Relaxed structures from a DFT study of these cases:
- a 2-atom Nb cluster on β-Si3N4(10-10) with 4.5 NH2 and 4.5 NH per nm²
- a single Nb adatom on β-Si3N4(10-10) with 4.5 NH2 and 4.5 NH per nm²
- a 3-atom Nb cluster on β-Si3N4(10-10) with 4.5 NH2 and 4.5 NH per nm²
- a 4-atom Nb cluster on β-Si3N4(10-10) with 4.5 NH2 and 4.5 NH per nm²
- a 5-atom Nb cluster on β-Si3N4(10-10) with 4.5 NH2 and 4.5 NH per nm²
- a 6-atom Nb cluster on β-Si3N4(10-10) with 4.5 NH2 and 4.5 NH per nm²

They can include metastable forms and reference structures, such as a clean host or a free molecule. Learned potentials proposed many of the starting structures, and made any amorphous part.

A slab (H30N54Nb3Si36, net moment 1 μB), relaxed in rev-vdW-DF2 with the first 48 atoms held:
123
Lattice="11.5584 0 0 -1.5723 11.451 0 0 0 27.6" pbc="T T F"
H 10.956 0.417 2
H 8.768 2.326 2
H 6.58 4.234 2
H 4.391 6.142 2
H 2.203 8.051 2
H 0.014 9.96 2
H 4.838 0.961 3.159
H 2.649 2.87 3.159
H 0.461 4.778 3.159
H 9.831 6.686 3.159
H 7.642 8.595 3.159
H 5.454 10.504 3.159
Si 10.872 0.317 3.477
Si 8.683 2.225 3.477
Si 6.495 4.134 3.477
Si 4.306 6.042 3.477
Si 2.118 7.951 3.477
Si -0.071 9.859 3.477
N 5.232 0.477 3.956
N 9.247 0.663 3.975
N 3.044 2.386 3.956
N 7.058 2.571 3.975
N 0.855 4.294 3.956
N 4.87 4.48 3.975
N 10.225 6.203 3.956
N 2.681 6.388 3.975
N 8.037 8.111 3.956
N 0.493 8.297 3.975
N 5.848 10.02 3.956
N 9.863 10.205 3.975
N 0.355 1.511 4.179
N 9.725 3.42 4.179
N 7.536 5.328 4.179
N 5.348 7.237 4.179
N 3.159 9.145 4.179
N 0.971 11.054 4.179
Si 1.998 1.186 4.629
Si -0.19 3.095 4.629
Si 9.18 5.004 4.629
Si 6.991 6.912 4.629
Si 4.803 8.82 4.629
Si 2.614 10.729 4.629
Si 6.138 1.516 4.997
Si 3.95 3.425 4.997
Si 1.761 5.333 4.997
Si -0.427 7.242 4.997
Si 8.943 9.15 4.997
Si 6.754 11.059 4.997
N 2.872 4.409 5.947
N 0.683 6.315 5.95
N 7.263 0.606 5.974
N 5.063 2.503 5.957
N 10.054 8.228 5.959
N 7.874 10.152 5.973
N 2.142 1.289 6.365
N -0.053 3.209 6.361
N 9.275 5.105 6.351
N 7.09 6.999 6.367
N 4.905 8.894 6.372
N 2.734 10.81 6.369
Si 3.244 0.347 7.331
Si 1.06 2.275 7.298
Si 10.402 4.187 7.288
Si 8.217 6.089 7.329
Si 6.034 7.988 7.342
Si 3.85 9.892 7.341
Si 7.392 0.739 7.721
Si 5.194 2.647 7.688
Si 3.014 4.582 7.672
Si 0.826 6.454 7.683
Si 10.191 8.353 7.696
Si 8.007 10.282 7.721
N 4.637 4.229 8.14
N 2.484 6.164 8.094
N 6.813 2.312 8.204
N 0.277 8.023 8.154
N 9.648 9.93 8.195
N 9.034 0.411 8.267
N 0.167 1.23 8.346
N 4.112 1.459 8.334
N 9.48 3.156 8.321
N -0.184 5.184 8.312
N 9.165 7.126 8.314
N 6.949 9.068 8.32
N 4.752 10.983 8.325
N 1.973 3.345 8.38
N 7.326 5.075 8.424
N 0.781 10.781 8.422
N 5.154 6.973 8.464
N 2.958 8.884 8.455
Si 10.117 1.644 8.884
H 2.607 2.727 8.926
Si 7.881 3.497 8.896
Si 5.692 5.376 8.908
Si 3.508 7.301 8.912
Si 1.303 9.2 8.915
Si -0.863 11.122 8.894
H 4.385 1.08 9.242
H -0.61 5.424 9.272
H 9.198 6.929 9.32
H 7.057 8.802 9.299
H 4.922 10.665 9.279
Nb 0.476 3.738 10.146
N 10.405 1.939 10.596
N 7.914 3.253 10.609
N 5.549 5.036 10.585
N 1.051 8.981 10.594
N -1.104 11.075 10.611
N 3.322 7.048 10.661
H 6.984 3.253 11.03
H 4.65 4.719 10.973
H 0.724 8.069 10.972
H -1.045 10.133 11
H 1.112 0.227 11.138
H 10.81 1.119 11.066
H 9.555 2.249 11.083
H 8.486 3.961 11.097
H 4.231 6.986 11.128
H 2.785 7.825 11.066
H 6.141 5.475 11.287
H 1.357 9.631 11.315
Nb 1.883 5.15 11.611
Nb -0.251 5.558 11.797

A slab (H30N54Nb4Si36), relaxed in r2SCAN+rVV10 with the first 48 atoms held:
124
Lattice="11.5584 0 0 -1.5723 11.451 0 0 0 27.6" pbc="T T F"
H 10.956 0.417 2
H 8.768 2.326 2
H 6.58 4.234 2
H 4.391 6.142 2
H 2.203 8.051 2
H 0.014 9.96 2
H 4.838 0.961 3.159
H 2.649 2.87 3.159
H 0.461 4.778 3.159
H 9.831 6.686 3.159
H 7.642 8.595 3.159
H 5.454 10.504 3.159
Si 10.872 0.317 3.477
Si 8.683 2.225 3.477
Si 6.495 4.134 3.477
Si 4.306 6.042 3.477
Si 2.118 7.951 3.477
Si -0.071 9.859 3.477
N 5.232 0.477 3.956
N 9.247 0.663 3.975
N 3.044 2.386 3.956
N 7.058 2.571 3.975
N 0.855 4.294 3.956
N 4.87 4.48 3.975
N 10.225 6.203 3.956
N 2.681 6.388 3.975
N 8.037 8.111 3.956
N 0.493 8.297 3.975
N 5.848 10.02 3.956
N 9.863 10.205 3.975
N 0.355 1.511 4.179
N 9.725 3.42 4.179
N 7.536 5.328 4.179
N 5.348 7.237 4.179
N 3.159 9.145 4.179
N 0.971 11.054 4.179
Si 1.998 1.186 4.629
Si -0.19 3.095 4.629
Si 9.18 5.004 4.629
Si 6.991 6.912 4.629
Si 4.803 8.82 4.629
Si 2.614 10.729 4.629
Si 6.138 1.516 4.997
Si 3.95 3.425 4.997
Si 1.761 5.333 4.997
Si -0.427 7.242 4.997
Si 8.943 9.15 4.997
Si 6.754 11.059 4.997
N 7.256 0.6 5.939
N 5.064 2.509 5.95
N 2.877 4.418 5.94
N 0.681 6.314 5.942
N 10.056 8.242 5.957
N 7.879 10.144 5.958
N 2.753 10.833 6.347
N 2.118 1.29 6.351
N -0.094 3.181 6.354
N 9.281 5.08 6.367
N 7.104 6.987 6.363
N 4.925 8.908 6.35
Si 3.233 0.355 7.276
Si 1.042 2.278 7.299
Si 10.405 4.166 7.32
Si 8.231 6.084 7.324
Si 6.041 7.994 7.305
Si 3.853 9.892 7.294
Si 7.386 0.725 7.658
Si 5.178 2.637 7.683
Si 2.995 4.543 7.664
Si 0.803 6.434 7.668
Si 10.187 8.374 7.692
Si 8.014 10.267 7.693
N 9.01 0.388 8.146
N 6.83 2.303 8.118
N 4.642 4.224 8.128
N 0.262 8.007 8.119
N 2.443 6.112 8.151
N 9.65 9.956 8.244
N 0.124 1.249 8.34
N 4.167 1.378 8.334
N 1.981 3.318 8.265
N -0.236 5.228 8.305
N 9.136 7.161 8.298
N 2.938 8.871 8.346
N 6.951 9.063 8.288
N 0.761 10.747 8.289
N 4.758 10.973 8.277
N 9.503 3.141 8.409
N 7.33 5.057 8.428
N 5.115 6.968 8.353
H 4.843 0.732 8.802
Si 10.061 1.56 8.838
Si 5.683 5.412 8.825
Si 3.479 7.313 8.838
Si 1.297 9.196 8.823
Si 7.856 3.469 8.858
Si -0.811 11.181 8.872
H 0.056 4.837 9.192
H 9.356 6.821 9.224
H 7.084 8.771 9.246
H 5.025 10.607 9.189
H 2.095 3.104 9.267
N 9.867 1.346 10.537
N 0.959 9.034 10.499
N 7.668 3.275 10.615
N 5.49 5.324 10.573
N 3.379 7.182 10.552
N -0.499 11.441 10.569
Nb 3.574 1.258 10.693
H 8.27 2.47 10.844
H 0.804 8.093 10.833
H 9.412 0.533 10.928
H 5.003 6.17 10.897
H 2.73 6.519 10.962
H 0.349 0.485 11.069
H 8.106 4.056 11.104
H 6.343 5.194 11.1
H 3.434 8.032 11.103
H 1.569 9.547 11.141
H -0.238 10.596 11.066
H 10.39 1.868 11.225
Nb 4.044 3.676 11.383
Nb 3.692 11.443 11.501
Nb 5.745 2.292 11.901

A slab (H30N54Nb4Si36), relaxed in r2SCAN+rVV10 with the first 48 atoms held:
124
Lattice="11.5584 0 0 -1.5723 11.451 0 0 0 27.6" pbc="T T F"
H 10.956 0.417 2
H 8.768 2.326 2
H 6.58 4.234 2
H 4.391 6.142 2
H 2.203 8.051 2
H 0.014 9.96 2
H 4.838 0.961 3.159
H 2.649 2.87 3.159
H 0.461 4.778 3.159
H 9.831 6.686 3.159
H 7.642 8.595 3.159
H 5.454 10.504 3.159
Si 10.872 0.317 3.477
Si 8.683 2.225 3.477
Si 6.495 4.134 3.477
Si 4.306 6.042 3.477
Si 2.118 7.951 3.477
Si -0.071 9.859 3.477
N 5.232 0.477 3.956
N 9.247 0.663 3.975
N 3.044 2.386 3.956
N 7.058 2.571 3.975
N 0.855 4.294 3.956
N 4.87 4.48 3.975
N 10.225 6.203 3.956
N 2.681 6.388 3.975
N 8.037 8.111 3.956
N 0.493 8.297 3.975
N 5.848 10.02 3.956
N 9.863 10.205 3.975
N 0.355 1.511 4.179
N 9.725 3.42 4.179
N 7.536 5.328 4.179
N 5.348 7.237 4.179
N 3.159 9.145 4.179
N 0.971 11.054 4.179
Si 1.998 1.186 4.629
Si -0.19 3.095 4.629
Si 9.18 5.004 4.629
Si 6.991 6.912 4.629
Si 4.803 8.82 4.629
Si 2.614 10.729 4.629
Si 6.138 1.516 4.997
Si 3.95 3.425 4.997
Si 1.761 5.333 4.997
Si -0.427 7.242 4.997
Si 8.943 9.15 4.997
Si 6.754 11.059 4.997
N 0.683 6.322 5.943
N 10.051 8.225 5.936
N 7.87 10.142 5.925
N 7.262 0.604 5.952
N 5.064 2.506 5.953
N 2.874 4.412 5.95
N 2.107 1.265 6.358
N -0.076 3.173 6.361
N 9.303 5.089 6.358
N 7.119 7.014 6.357
N 4.939 8.944 6.362
N 2.716 10.813 6.358
Si 3.225 0.349 7.32
Si 1.048 2.256 7.314
Si 10.428 4.177 7.311
Si 8.234 6.082 7.301
Si 6.034 7.993 7.301
Si 3.833 9.89 7.309
Si 8.02 10.274 7.631
Si 7.376 0.742 7.684
Si 5.184 2.642 7.683
Si 2.996 4.553 7.681
Si 0.814 6.467 7.669
Si 10.194 8.362 7.654
N 9.034 0.386 8.107
N 2.442 6.129 8.142
N 0.259 8.047 8.121
N 9.639 9.94 8.088
N 6.832 2.319 8.156
N 4.63 4.215 8.177
N 4.162 1.411 8.288
N 1.95 3.337 8.293
N -0.243 5.263 8.297
N 5.133 6.96 8.339
N 9.122 7.172 8.298
N 6.981 9.052 8.321
N 4.78 10.947 8.315
N 0.155 1.225 8.394
N 9.532 3.144 8.393
N 7.331 5.053 8.356
N 2.938 8.857 8.354
N 0.759 10.781 8.403
Si 10.076 1.565 8.837
Si 7.898 3.495 8.849
Si 5.702 5.403 8.848
Si 3.51 7.293 8.868
H 7.579 8.446 8.893
Si 1.322 9.197 8.878
Si -0.879 11.086 8.858
H 2.151 3.011 9.229
H 0.041 4.883 9.19
H 9.435 6.768 9.172
H 4.276 11.248 9.182
H 4.181 1.239 9.29
Nb 6.035 10.251 10.249
N -1.077 10.736 10.52
N 9.842 1.437 10.556
N 7.79 3.368 10.595
N 5.704 5.224 10.566
N 3.461 6.994 10.553
N 1.265 8.882 10.56
H 9.972 0.492 10.936
H 6.939 3.884 10.883
H 4.767 5.353 10.942
H 2.522 7.081 10.927
H 9.622 10.301 10.851
H 6.277 5.933 11.019
H 0.397 9.167 10.997
H 10.391 2.078 11.119
H 8.579 3.812 11.059
H 4.059 7.626 11.095
H 2.052 9.24 11.101
H -0.632 11.277 11.247
Nb 7.584 1.101 11.376
Nb 4.268 10.777 11.987
Nb 6.532 10.481 12.797

A slab (H30N54Nb4Si36), relaxed in r2SCAN+rVV10 with the first 48 atoms held:
124
Lattice="11.5584 0 0 -1.5723 11.451 0 0 0 27.6" pbc="T T F"
H 10.956 0.417 2
H 8.768 2.326 2
H 6.58 4.234 2
H 4.391 6.142 2
H 2.203 8.051 2
H 0.014 9.96 2
H 4.838 0.961 3.159
H 2.649 2.87 3.159
H 0.461 4.778 3.159
H 9.831 6.686 3.159
H 7.642 8.595 3.159
H 5.454 10.504 3.159
Si 10.872 0.317 3.477
Si 8.683 2.225 3.477
Si 6.495 4.134 3.477
Si 4.306 6.042 3.477
Si 2.118 7.951 3.477
Si -0.071 9.859 3.477
N 5.232 0.477 3.956
N 9.247 0.663 3.975
N 3.044 2.386 3.956
N 7.058 2.571 3.975
N 0.855 4.294 3.956
N 4.87 4.48 3.975
N 10.225 6.203 3.956
N 2.681 6.388 3.975
N 8.037 8.111 3.956
N 0.493 8.297 3.975
N 5.848 10.02 3.956
N 9.863 10.205 3.975
N 0.355 1.511 4.179
N 9.725 3.42 4.179
N 7.536 5.328 4.179
N 5.348 7.237 4.179
N 3.159 9.145 4.179
N 0.971 11.054 4.179
Si 1.998 1.186 4.629
Si -0.19 3.095 4.629
Si 9.18 5.004 4.629
Si 6.991 6.912 4.629
Si 4.803 8.82 4.629
Si 2.614 10.729 4.629
Si 6.138 1.516 4.997
Si 3.95 3.425 4.997
Si 1.761 5.333 4.997
Si -0.427 7.242 4.997
Si 8.943 9.15 4.997
Si 6.754 11.059 4.997
N 7.246 0.587 5.943
N 5.066 2.511 5.932
N 0.687 6.323 5.95
N 10.056 8.236 5.947
N 2.876 4.411 5.953
N 7.87 10.14 5.95
N 2.103 1.28 6.356
N -0.084 3.179 6.355
N 9.298 5.093 6.354
N 7.111 7.001 6.354
N 4.924 8.918 6.362
N 2.739 10.83 6.365
Si 3.21 0.357 7.298
Si 1.032 2.267 7.313
Si 10.404 4.165 7.31
Si 8.219 6.068 7.308
Si 6.033 7.972 7.304
Si 3.835 9.886 7.309
Si 7.373 0.72 7.665
Si 5.191 2.638 7.651
Si 2.998 4.519 7.69
Si 0.806 6.43 7.681
Si 10.173 8.349 7.674
Si 7.996 10.26 7.677
N 8.998 0.378 8.144
N 6.82 2.288 8.102
N 4.641 4.19 8.166
N 2.441 6.091 8.171
N 0.245 8.007 8.15
N 9.623 9.924 8.183
N 4.185 1.38 8.308
N 1.973 3.296 8.295
N -0.243 5.226 8.304
N 9.115 7.151 8.295
N 2.926 8.842 8.344
N 6.92 9.067 8.3
N 0.725 10.74 8.307
N 0.114 1.233 8.363
N 9.497 3.139 8.372
N 7.317 5.033 8.357
N 5.123 6.946 8.35
N 4.773 10.93 8.373
H 4.816 0.711 8.818
Si 10.04 1.568 8.847
Si 7.854 3.463 8.849
Si 3.494 7.284 8.847
Si 1.306 9.204 8.819
H 5.427 10.279 8.84
Si -0.868 11.135 8.833
Si 5.69 5.392 8.871
H 0.032 4.837 9.197
H 9.383 6.763 9.19
H 7.176 8.694 9.207
H 2.085 2.999 9.271
N 9.938 1.307 10.55
N 7.583 3.269 10.516
N 5.484 5.35 10.573
N 3.296 7.238 10.56
N 1.207 9.025 10.572
N -0.923 11.136 10.593
Nb 4.211 1.545 10.747
H 11.295 0.125 10.828
H 1.817 8.199 10.77
H 9.018 1.055 10.902
H 7.124 2.415 10.864
H 0.275 8.749 10.872
Nb 4.278 11.338 10.949
H 5.954 4.57 11.019
H 3.476 6.333 10.981
H -0.925 10.221 11.036
H 10.338 2.022 11.148
H 5.707 6.202 11.07
H 3.831 7.956 11.056
H 8.162 3.697 11.224
Nb 2.2 0.881 11.834
Nb 2.221 10.652 11.896

A slab (H30N54Nb4Si36), relaxed in r2SCAN+rVV10 with the first 48 atoms held:
124
Lattice="11.5584 0 0 -1.5723 11.451 0 0 0 27.6" pbc="T T F"
H 10.956 0.417 2
H 8.768 2.326 2
H 6.58 4.234 2
H 4.391 6.142 2
H 2.203 8.051 2
H 0.014 9.96 2
H 4.838 0.961 3.159
H 2.649 2.87 3.159
H 0.461 4.778 3.159
H 9.831 6.686 3.159
H 7.642 8.595 3.159
H 5.454 10.504 3.159
Si 10.872 0.317 3.477
Si 8.683 2.225 3.477
Si 6.495 4.134 3.477
Si 4.306 6.042 3.477
Si 2.118 7.951 3.477
Si -0.071 9.859 3.477
N 5.232 0.477 3.956
N 9.247 0.663 3.975
N 3.044 2.386 3.956
N 7.058 2.571 3.975
N 0.855 4.294 3.956
N 4.87 4.48 3.975
N 10.225 6.203 3.956
N 2.681 6.388 3.975
N 8.037 8.111 3.956
N 0.493 8.297 3.975
N 5.848 10.02 3.956
N 9.863 10.205 3.975
N 0.355 1.511 4.179
N 9.725 3.42 4.179
N 7.536 5.328 4.179
N 5.348 7.237 4.179
N 3.159 9.145 4.179
N 0.971 11.054 4.179
Si 1.998 1.186 4.629
Si -0.19 3.095 4.629
Si 9.18 5.004 4.629
Si 6.991 6.912 4.629
Si 4.803 8.82 4.629
Si 2.614 10.729 4.629
Si 6.138 1.516 4.997
Si 3.95 3.425 4.997
Si 1.761 5.333 4.997
Si -0.427 7.242 4.997
Si 8.943 9.15 4.997
Si 6.754 11.059 4.997
N 7.253 0.597 5.94
N 5.065 2.511 5.933
N 0.691 6.327 5.948
N 10.056 8.231 5.949
N 2.873 4.417 5.951
N 7.867 10.139 5.95
N 2.107 1.263 6.357
N -0.073 3.18 6.358
N 9.301 5.09 6.358
N 7.113 6.993 6.356
N 4.924 8.914 6.367
N 2.731 10.815 6.359
Si 3.225 0.35 7.309
Si 1.043 2.257 7.313
Si 10.415 4.166 7.315
Si 8.233 6.072 7.316
Si 6.051 7.98 7.306
Si 3.842 9.905 7.311
Si 7.384 0.74 7.659
Si 5.18 2.625 7.656
Si 2.997 4.534 7.681
Si 0.812 6.449 7.675
Si 10.18 8.361 7.677
Si 8.005 10.281 7.676
N 6.818 2.302 8.11
N 4.637 4.2 8.139
N 9.01 0.404 8.155
N 2.45 6.114 8.182
N 0.26 8.025 8.151
N 9.63 9.94 8.154
N 4.172 1.394 8.265
N 1.962 3.32 8.3
N -0.225 5.237 8.296
N 9.13 7.158 8.288
N 2.927 8.848 8.333
N 6.933 9.081 8.291
N 0.149 1.228 8.378
N 9.515 3.143 8.388
N 7.341 5.042 8.394
N 5.156 6.944 8.372
N 0.762 10.77 8.387
N 4.814 10.931 8.367
H 5.513 10.241 8.708
Si 5.699 5.362 8.843
Si 3.527 7.313 8.82
Si 1.321 9.208 8.848
Si 10.085 1.572 8.881
Si 7.877 3.451 8.855
Si -0.87 11.112 8.864
H 4.524 0.948 9.142
H 2.226 2.939 9.202
H 0.059 4.835 9.18
H 9.27 6.875 9.247
H 7.041 8.824 9.269
N 7.724 3.098 10.522
N 5.46 5.198 10.549
N 10.075 1.321 10.577
N 3.566 7.267 10.583
N 1.146 9.023 10.609
N -0.915 10.852 10.569
H 4.149 6.439 10.824
H 0.977 8.046 10.841
H 0.234 9.498 10.796
Nb 4.57 11.24 10.808
H 6.847 2.708 10.873
H 5.195 4.271 10.873
H 9.216 1.591 11.039
H 2.671 7.136 11.045
H 9.717 10.935 10.973
H 10.868 1.684 11.089
H -0.268 11.439 11.103
H 8.182 3.651 11.233
H 6.178 5.566 11.161
Nb 4.285 0.957 11.488
Nb 4.526 8.998 11.741
Nb 2.551 10.154 12.117

A slab (H30N54Nb4Si36), relaxed in r2SCAN+rVV10 with the first 48 atoms held:
124
Lattice="11.5584 0 0 -1.5723 11.451 0 0 0 27.6" pbc="T T F"
H 10.956 0.417 2
H 8.768 2.326 2
H 6.58 4.234 2
H 4.391 6.142 2
H 2.203 8.051 2
H 0.014 9.96 2
H 4.838 0.961 3.159
H 2.649 2.87 3.159
H 0.461 4.778 3.159
H 9.831 6.686 3.159
H 7.642 8.595 3.159
H 5.454 10.504 3.159
Si 10.872 0.317 3.477
Si 8.683 2.225 3.477
Si 6.495 4.134 3.477
Si 4.306 6.042 3.477
Si 2.118 7.951 3.477
Si -0.071 9.859 3.477
N 5.232 0.477 3.956
N 9.247 0.663 3.975
N 3.044 2.386 3.956
N 7.058 2.571 3.975
N 0.855 4.294 3.956
N 4.87 4.48 3.975
N 10.225 6.203 3.956
N 2.681 6.388 3.975
N 8.037 8.111 3.956
N 0.493 8.297 3.975
N 5.848 10.02 3.956
N 9.863 10.205 3.975
N 0.355 1.511 4.179
N 9.725 3.42 4.179
N 7.536 5.328 4.179
N 5.348 7.237 4.179
N 3.159 9.145 4.179
N 0.971 11.054 4.179
Si 1.998 1.186 4.629
Si -0.19 3.095 4.629
Si 9.18 5.004 4.629
Si 6.991 6.912 4.629
Si 4.803 8.82 4.629
Si 2.614 10.729 4.629
Si 6.138 1.516 4.997
Si 3.95 3.425 4.997
Si 1.761 5.333 4.997
Si -0.427 7.242 4.997
Si 8.943 9.15 4.997
Si 6.754 11.059 4.997
N 7.25 0.59 5.929
N 5.073 2.516 5.938
N 2.878 4.415 5.947
N 0.683 6.319 5.946
N 10.059 8.241 5.956
N 7.874 10.14 5.953
N 2.083 1.267 6.352
N -0.101 3.173 6.359
N 9.282 5.082 6.365
N 7.104 6.991 6.363
N 4.928 8.921 6.359
N 2.747 10.84 6.356
Si 3.215 0.351 7.287
Si 1.028 2.267 7.315
Si 10.398 4.161 7.323
Si 8.228 6.08 7.322
Si 6.036 7.987 7.309
Si 3.842 9.9 7.302
Si 7.393 0.725 7.638
Si 5.189 2.641 7.666
Si 2.994 4.531 7.677
Si 0.801 6.437 7.674
Si 10.187 8.373 7.691
Si 8.014 10.268 7.683
N 9.009 0.388 8.129
N 6.843 2.296 8.073
N 4.644 4.218 8.16
N 2.437 6.103 8.157
N 0.26 8.011 8.154
N 9.64 9.948 8.217
N 4.158 1.406 8.264
N 1.961 3.32 8.284
N -0.247 5.234 8.305
N 9.127 7.165 8.3
N 6.934 9.073 8.302
N 0.745 10.761 8.328
N 4.77 10.965 8.333
N 0.117 1.253 8.388
N 9.501 3.149 8.424
N 7.335 5.055 8.421
N 5.119 6.964 8.365
N 2.94 8.868 8.352
Si 3.478 7.3 8.836
Si 1.301 9.209 8.847
Si 10.043 1.561 8.87
Si 7.849 3.459 8.858
Si 5.697 5.408 8.865
H 5.346 10.376 8.94
Si -0.844 11.164 8.895
H 3.687 1.724 9.197
H 0.045 4.836 9.188
H 9.391 6.789 9.201
H 7.201 8.689 9.2
H 2.087 3.096 9.282
Nb 5.189 0.628 10.254
N 7.463 3.234 10.535
N 3.356 7.114 10.545
N 1.058 9.095 10.544
N 9.883 1.264 10.555
N 5.559 5.301 10.613
N -0.717 11.268 10.631
H 9.025 0.835 10.886
H 7.325 2.259 10.855
H 4.85 5.975 10.924
H 2.66 6.491 10.929
H 1.031 8.166 10.936
H -0.018 0.16 11.029
H -0.454 10.371 11.036
H 6.43 5.5 11.091
H 3.508 7.915 11.144
H 1.673 9.7 11.1
H 10.195 1.965 11.215
Nb 4.931 2.991 11.178
H 8.013 3.722 11.234
Nb 3.016 1.147 11.434
Nb 5.163 1.093 12.817

A slab (H30N54Nb4Si36), relaxed in r2SCAN+rVV10 with the first 48 atoms held:
124
Lattice="11.5584 0 0 -1.5723 11.451 0 0 0 27.6" pbc="T T F"
H 10.956 0.417 2
H 8.768 2.326 2
H 6.58 4.234 2
H 4.391 6.142 2
H 2.203 8.051 2
H 0.014 9.96 2
H 4.838 0.961 3.159
H 2.649 2.87 3.159
H 0.461 4.778 3.159
H 9.831 6.686 3.159
H 7.642 8.595 3.159
H 5.454 10.504 3.159
Si 10.872 0.317 3.477
Si 8.683 2.225 3.477
Si 6.495 4.134 3.477
Si 4.306 6.042 3.477
Si 2.118 7.951 3.477
Si -0.071 9.859 3.477
N 5.232 0.477 3.956
N 9.247 0.663 3.975
N 3.044 2.386 3.956
N 7.058 2.571 3.975
N 0.855 4.294 3.956
N 4.87 4.48 3.975
N 10.225 6.203 3.956
N 2.681 6.388 3.975
N 8.037 8.111 3.956
N 0.493 8.297 3.975
N 5.848 10.02 3.956
N 9.863 10.205 3.975
N 0.355 1.511 4.179
N 9.725 3.42 4.179
N 7.536 5.328 4.179
N 5.348 7.237 4.179
N 3.159 9.145 4.179
N 0.971 11.054 4.179
Si 1.998 1.186 4.629
Si -0.19 3.095 4.629
Si 9.18 5.004 4.629
Si 6.991 6.912 4.629
Si 4.803 8.82 4.629
Si 2.614 10.729 4.629
Si 6.138 1.516 4.997
Si 3.95 3.425 4.997
Si 1.761 5.333 4.997
Si -0.427 7.242 4.997
Si 8.943 9.15 4.997
Si 6.754 11.059 4.997
N 7.252 0.592 5.937
N 0.688 6.317 5.947
N 10.059 8.229 5.947
N 7.882 10.15 5.936
N 5.067 2.506 5.954
N 2.885 4.412 5.954
N 2.088 1.286 6.361
N -0.098 3.19 6.361
N 9.27 5.086 6.357
N 7.08 6.982 6.351
N 4.915 8.941 6.358
N 2.724 10.843 6.363
Si 3.21 0.362 7.31
Si 1.023 2.273 7.317
Si 10.391 4.171 7.316
Si 8.212 6.077 7.312
Si 6.019 7.982 7.288
Si 3.837 9.902 7.309
Si 7.375 0.733 7.652
Si 5.182 2.645 7.684
Si 3.003 4.545 7.687
Si 0.796 6.44 7.675
Si 10.166 8.349 7.676
Si 7.998 10.267 7.663
N 9.004 0.396 8.107
N 6.818 2.289 8.141
N 4.64 4.213 8.203
N 2.431 6.114 8.153
N 0.241 8.013 8.162
N 9.63 9.935 8.163
N 4.158 1.403 8.308
N 1.969 3.317 8.298
N -0.237 5.225 8.302
N 5.103 6.958 8.336
N 9.123 7.145 8.284
N 6.932 9.063 8.255
N 0.117 1.253 8.399
N 9.495 3.151 8.402
N 7.318 5.045 8.385
N 2.925 8.875 8.357
N 0.738 10.774 8.367
N 4.756 10.969 8.351
Si 3.484 7.299 8.849
Si 1.296 9.198 8.841
H 5.643 0.017 8.926
Si 10.03 1.568 8.867
Si 7.853 3.474 8.863
Si 5.703 5.428 8.881
Si -0.885 11.138 8.866
H 3.719 1.632 9.191
H 1.571 3.508 9.207
H -0.667 5.444 9.192
H 7.317 8.637 9.19
H 8.868 7.241 9.28
Nb 6.063 9.968 10.291
N 9.877 1.27 10.547
N 3.401 7.037 10.546
N 7.586 3.317 10.558
N 5.748 5.52 10.623
N 1.143 9.055 10.55
N -0.982 10.978 10.609
H 9.09 0.685 10.886
H 7.446 2.376 10.909
H 2.48 6.889 10.933
H 0.585 8.311 10.943
H 6.194 4.686 11.006
H 4.813 5.654 11.006
H -0.159 10.489 10.967
H 0.439 0.405 11.09
H 3.912 7.729 11.105
H 1.928 9.283 11.145
H 10.113 1.976 11.23
H 8.213 3.813 11.179
Nb 8.477 9.766 11.191
Nb 6.776 7.753 11.343
Nb 6.574 9.785 12.81
